crystal  space group  case  functional  remark  result
rhombohedral ordered Ga0.75Al0.25P0.75Sb0.25  R3m  (11-20) surface, 6.0 Å film  sX-LDA  -  IP 5.52 eV
trigonal NbTi2Si3C6  P3m1  Sc at the Ti position (Sc_Ti) (site 1 of 2), 1 in 6  PET-OMat-S (machine-learned potential)  -  substitution energy 0.57 eV
TaPt2Si3  Pmc21  (110) surface, 10.0 Å film  DFT (r2SCAN)  -  DOS near E_F (about ±0.2 eV) 0.372 states/eV per atom
Li5CuO4  -  slab cut parallel to the (100) plane, about 10 Å thick (on the ordered crystal's own axes), with K for the outermost Li  HISS  -  electron affinity (EA) 0.51 eV
TiIr8  I4/mmm  -  DFT (r2SCAN)  -  atomic volume 14.3 Å3/atom
trigonal Fe5Ge  P-3m1  neutral Fe vacancy defect (Vac_Fe) (next to 11 Fe and 3 Ge), 36-atom cell, Fe-rich  PET-OMat-S (machine-learned potential)  -  formation energy 0.92 eV
tetragonal Ti2MnPt2CuAl2  P-4m2  Ge at the Al position (Ge_Al), 1 in 8  rev-vdW-DF2  doubtful: it includes the strain energy of another functional's geometry  substitution energy 1.43 eV
cubic RaF2 (radium fluoride)  Fm-3m  (110) surface, 4.5 Å film  hybrid DFT (HSE06)  -  specific surface energy 0.35 J/m2
orthorhombic InTeS  Cmcm  -  DFT (r2SCAN)  doubtful: it includes the strain energy of another functional's geometry  E_form -0.45 eV per atom
tetragonal RhAg8  I4/mmm  (001) surface, 4.1 Å film  N12  -  workfunction 4.24 eV
tetragonal RbCuCl3 (rubidium copper trichloride)  I4/mcm  (100) surface, 14.1 Å film  DFT (PBEsol)  -  workfunction 6.29 eV
tetragonal Ti4Fe5Ga  P4/mmm  (110) surface, 6.2 Å film  r2SCAN+rVV10  doubtful  magnetization M 0.53 Bohr magnetons per atom
hexagonal Ru5Rh  P-6m2  (11-20) surface, 6.7 Å film  SOGGA  doubtful: it includes the strain energy of another functional's geometry  specific surface energy 3.88 J/m2
orthorhombic Ba2SiS4 (barium thiosilicate)  Ama2  Sb at the Si position (Sb_Si), 1 in 4  MACE-MPA-0 (machine-learned potential)  -  substitution energy 1.94 eV
tetragonal Ba2YO3F  P4/nmm  (100) surface, 10.8 Å film  DFT (LDA)  doubtful: it includes the strain energy of another functional's geometry  specific surface energy 0.75 J/m2
Nb4SeS7  P3m1  -  GFN1-xTB (tight binding)  doubtful: it relaxed to a cell whose proportions differ from the given one's by over 8%  DOS near E_F (about ±0.4 eV) 1.000 states/eV per atom; E_mix (ref. NbSe2 and NbS2, both P-3m1) -25.03 meV atom⁻¹